Calculated properties

the gas-phase dissociative electron attachment e⁻ + AlCl(AsH3) → Al(AsH3) + Cl⁻ | CCSD(T)//ωB97X-D3(BJ) (remark: not checked against measurements) | E$_{th}$ (thermochemical, 0 K): 1.51 eV
dissociative electron attachment to gas-phase NH$_2$ yielding NH⁻ + H | r2SCAN-D4//ωB97X-D3(BJ) (remark: not checked against measurements) | E$_{th}$ (thermochemical, 0 K): 3.66 eV
electron-induced loss of a singly charged chlorine cation from gas-phase BCl$_3$(NH$_3$) leaving neutral BCl$_2$(NH$_3$) and 2 free electrons | B2GP-PLYP-D3(BJ)//ωB97X-D3(BJ) (remark: not checked against measurements) | E$_{th}$ (thermochemical, 0 K): 17.81 eV
gas-phase ion-pair formation e⁻ + GaCl(NEtMe) → Ga(NEtMe)⁺ + Cl⁻ + e⁻ | B2GP-PLYP-D3(BJ)//ωB97X-D3(BJ) (remark: not checked against measurements) | E$_{th}$ (thermochemical, 0 K): 6.31 eV